Computed values

Bi2CaO4Br in P4/mmm by DFT (r2SCAN) → net magnetic moment μ 0.0 μ_B/atom
FeLi3N2 in Ibam by DFT-PBEsol → ρ 3.30 g/cm3
RuRbOF4 in P21/m by r2SCAN+rVV10 → formation energy -2.3 eV per atom
Pt3Cs2Se4 in Fmmm by DFT (r2SCAN) → ε∞ (r2SCAN) 6.31
AlKH3 in R-3m by DFT (r2SCAN) → ρ 1.14 g/cm3, signed distance to the hull of all other phases (positive above) 73 meV per atom, energy of cohesion 2.50 eV per atom
Gd2MgGe2 in P4/mbm by DFT (r2SCAN) → bulk modulus 75 GPa
Sc3SbI6 in Cm by rev-vdW-DF2 → calculated Eg^dir 0.49 eV
CrBaS2 in P4/nmm by DFT-PBE → net magnetic moment μ 0.0 μ_B/atom